formula; system; theory; d(O–S) at the defect [angstrom]; total spin magnetic moment [μ_B]
β-gallium sesquioxide; pair made of an oxygen interstitial and sulfur on the oxygen site, 0 charge state, 3-fold coordinated O site, Cs symmetry; r2SCAN; 1.549; 0